## MgO, Sc on the Mg site (Sc_Mg), charge +1, atom: O with 1 Sc at 2.10 Å and 5 Mg at 2.12 to 2.14 Å, 2.1 Å from the defect
HSE06 ΔSCF on r2SCAN geometries results
remark: such values missed their lab check
O 1s binding energy shift with respect to the pristine bulk: 0.71 eV

## gaseous C3F3, name: trifluoropropargyl radical
binary-encounter-Bethe (BEB) theory on G0W0 levels//ωB97X-D3(BJ) results
remark: this method missed its lab check
total electron ionization (EI) cross-section maximum: 8.53 Å²

## monoclinic HfO₂ in P2₁/c, #14, H interstitial defect neighboring an O self-interstitial (Hᵢ–Oᵢ), total spin moment of 1 μB in the 0 charge state and 0 μB in the -1 charge state
HSE06 hybrid DFT results
remark: one charge is never the lowest (negative U)
transition level ε(0/−1) measured from the VBM: 1.62 eV
transition level ε(0/−1) measured down from the CBM: 4.10 eV

## interstitial H near the interface of SiO2 on GaN(1-100), 5.3 Å into the GaN from interface 1, bonded to 1 N at charge +1, bonded to 3 Ga at charge -1
HSE06 hybrid DFT results
remark: one site in one model; its depth differs with its charge; this method missed its lab check; includes rebonding
ΔQ = (Σ mi ΔR_i²)^½ between charge states +1 and -1: 7.5 amu^½ Å

## amorphous CaMgSi2O6, one N2 molecule, at one cell's bottleneck, in a ring of 2 Ca, 1 Mg, 3 Si and 6 O atoms, centred 1.46 Å from the nearest atom of the undisturbed glass, closest contact N to O 2.38 Å
r2SCAN+rVV10 results
remark: a learned potential made the glass; bonds of the glass change; a lower path may be missing
jump length across the barrier: 4.4 angstrom
maximum net displacement of a glass atom in the jump over the barrier: 1.1 angstrom
hopping barrier for that one jump from its shallower minimum, using coarser settings: 0.38 eV
barrier height of that single hop above the lower of its two minima, at coarser numerical settings: 1.99 eV

## Ru/o-HfO₂/Ru stack in short circuit ((111)-oriented Pca2_1 film, (0001)-oriented metal), 6 cation planes thick, hcp Ru strained to fit the film, abrupt single-domain model, polarization counted from cubic fluorite, with 1/2 F added for each outermost cation at its top interface, polarized toward the top interface
PBEsol with a finer k-mesh on r2SCAN+rVV10 geometries results
remark: not checked against measurements; includes any change in the interface's reconstruction
energy change from the stoichiometric interface (relative to F2 at 0 K, uncorrected): -3.37 eV per F added

## reaction MoO2(acac)2* + O* → MoO2(acac)* + CH3C(O)2CHC(CH3)O* on Mo(111), acac: acetylacetonate
harmonic transition-state theory on RPBE//rev-vdW-DF2 results
remark: the saddle is only one stage's, and another may be higher; the barrier may be too low, as DFT didn't follow the whole path; DFT didn't follow the whole path
200 °C forward rate constant per site at unit coverages, log10(k/s⁻¹): 0.1
300 °C forward rate constant per site at unit coverages, log10(k/s⁻¹): 2.3
400 °C forward rate constant per site at unit coverages, log10(k/s⁻¹): 3.8

## Ta(NMe2)5 adsorbed on bare hexagonal La2O3(0001), intact molecule, surface coverage 0.83 nm^-2
r2SCAN+rVV10 results
total Bader charge summed over the adsorbate atoms, net of nuclear charge: -0.16 e
vacuum energy level shift on adsorption: -0.06 eV